DFT results

Within r2SCAN with HSE06 band edges + a polaron self-interaction correction, Cd on Si's site in beta-Si3N4 (P63/m) (in the growth that favours it most, with chemical potentials relative to the elements of 0 eV for Cd and -1.6 eV for Si) (remark: not converged with the cell's size; not checked against measurements) is found to have a ΔEf(q = -1) with the Fermi energy at the VBM of 7.95 eV.